DFT results

According to DD-PBE0 on HSE06 geometries, Al_Mg-H_i in rock-salt magnesium oxide (charge +1, spin 1/2, about Cs symmetry, nucleus: Mg with 1 H at 1.84 Å and 6 O at 2.03 to 2.43 Å, 1.84 Å from the atom with the most spin) (remark: this charge is never the stable one) has a ²⁵Mg NQCC of 3.88 MHz and an atomic spin population (Voronoi partitioning) of 0.002 electrons.